crystal; symmetry; case; functional; remark; result
atomic H adsorbed on Ge(100)-(2×1), with one H on each dimer atom; -; coverage 0.78 per nm², reacted: H2 (with H from the surface, unbound); RPBE-D3//r²SCAN+rVV10; "not checked against measurements; other products may be lower"; adsorption energy of the reacted state relative to the gas-phase molecule (negative if exothermic) -1.66 eV
4H-SiC; #186; magnesium-hydrogen pair (Mg_Si–H_i), 4H polytype, charge 0, C1 but nearly Cs symmetry, local vibrational mode: the 2nd highest of 3, a bend or wag of H across its bond to C; r2SCAN meta-GGA; -; "fractional contribution of the defect's hydrogen atom to the kinetic energy of the mode 0.81; fraction of the mode's kinetic energy on a C atom 1.08 Å from the defect's H atom 0.14; fraction of the mode's kinetic energy on a Mg atom 1.74 Å from the defect's H atom 0.03; vibration angle of the defect's H atom with respect to the c-axis 67 deg"
atomic N adlayer on Al/Co-terminated CoAl(110); -; 0.91 nm² cell; r²SCAN+rVV10//rev-vdW-DF2; "not checked against measurements; the surface itself rearranges; lies above a mixture of thinner and denser layers in rev-vdW-DF2; the energy of spin polarization is rev-vdW-DF2's; the slab's lower magnetic state isn't used"; adsorbate formation energy averaged over the layer, 8.8 nm⁻², with the chemical potential set by N2(g) -0.36 eV
rhombohedral (R3m) InGaZnO4 in which 6.25% of the In is replaced by Sn ([Sn] = 7.7×10²⁰ cm⁻³); -; crystal with Ga and Zn in separate layers, periodic array of neutral dopants, at the undoped r2SCAN lattice, no spin-orbit coupling; TASK on r²SCAN geometries; the same calculation in HSE06 missed its lab check; theoretical doping-induced band gap change between the host-like band edges -0.119 eV
Hf5Pd9P7; #38; r2SCAN structure, axes a < c < b; r²SCAN + spin-orbit coupling + Boltzmann transport with a constant mean free path; "the same calculation in r2SCAN missed its lab check; so anisotropic that a polycrystal's value can lie far from the mean"; "ordinary Hall coefficient R0 at 295 K in a weak field parallel to a (negative for electron-like carriers) -11.8 ×10⁻¹⁰ m³/C; 295 K ordinary Hall coeff. (low field, B along b, − for electrons, + for holes) 5.08 ×10⁻¹⁰ m³/C; ordinary weak-field Hall coefficient at 295 K with the field along the c axis (negative for electron-like carriers) 23.3 ×10⁻¹⁰ m³/C; ordinary Hall effect (OHE) coefficient averaged over orientations at 295 K (weak field, negative for electrons) 5.54 ×10⁻¹⁰ m³/C"
SiO2 film on the Si(001) substrate in model 3; -; "Si vacancy (charge 0; 0.6 Å into the Si from the interface; nearest its centre are Si at 1.8 Å, O at 1.9 Å and O at 1.9 Å) in a stack"; PBEsol on HSE06 geometries; "atoms' shifts narrowly missed their lab check; one small model of the interface; includes a wider rearrangement of the stack; atoms move off their sites"; "defect-induced Si 2p BE shift without final-state effects (one atom 3.1 Å from the defect center, higher signed value of the 2 site types there) 0.21 eV; O 1s ΔBE due to the defect (initial state, single atom, r = 3.4 Å from the defect centre) 0.10 eV; Si 2p ΔBE due to the defect (initial state, single atom, r = 3.6 Å from the defect centre) -0.22 eV; O 1s ΔBE due to the defect (initial state, single atom, r = 3.6 Å from the defect centre) 0.09 eV; O 1s ΔBE due to the defect (initial state, single atom, r = 3.7 Å from the defect centre) 0.10 eV; Si 2p ΔBE due to the defect (initial state, single atom, r = 3.7 Å from the defect centre) 0.00 eV"
the reaction Al(CH3CH(CH2)CH3)2(dmap)* → Al(CH3CH(CH2)CH3)2* + dmap* on Al-terminated θ-CuAl2(001); -; dmap: 1-dimethylamino-2-propoxide; harmonic transition-state theory on RPBE//rev-vdW-DF2; "the barrier may be too low, as DFT didn't follow the whole path; DFT didn't follow the whole path"; "log10 kb (s⁻¹ per site, unit coverages) at 300 °C 5.2; log10 of the probability of reaction per surface impingement from the gas at 300 °C -13.3"
the (211) twin boundary in C11b MoSi2; -; -; PBEsol + Landauer transport; "the same calculation in r2SCAN missed its lab check on pure metals' clean boundaries; sensitive to the cell, as the crystal has few channels"; "AR 9.53 fΩ m²; average electron reflection coefficient 55.0 %; Landauer G/A 0.05771 ×10¹⁵ S/m²"